DFT (r2SCAN) run on B6 Ir8 Mg3 (Fmmm) finished: N_5d(EF) of Ir in states/(eV·Ir atom) = 0.23, N_2p(EF) of B in states/(eV·B atom) = 0.077